- ZnAu2Ba2 [No. 71], cell parameters taken from Ba2Rh2Zn: DFT-HSE06 density of states within about 0.2 eV of the Fermi energy 0.442 states/eV per atom
- SnCo2Mn [No. 225], +3% [110] uniaxial strain: OFR2 density of states within about 0.2 eV of the Fermi energy 0.377 states/eV per atom, average Fermi velocity 4.980 10⁵ m/s, degree of spin polarisation around E_F 63.32 %, largest atomic spin magnetic moment 3.287 μ_B [lab value: unstrained SnCo2Mn (L2_1, Fm-3m): ordered moment = 4 μB (for Mn)]